DFT results

crystal  symmetry  case  functional  result
Nb5Si3  Fmmm  Ti substituting for Nb (11-fold site), 1 in 20  PBEsol  density of states within about 0.4 eV of the Fermi level 0.407 states/eV per atom
Ti₂NbIn  P4/mmm  neutral Ti vacancy (VTi), 32-atom simulation cell  r²SCAN  mean outward shift of the defect site's first shell of neighbours -0.051 Å; largest shift of a host atom 0.119 Å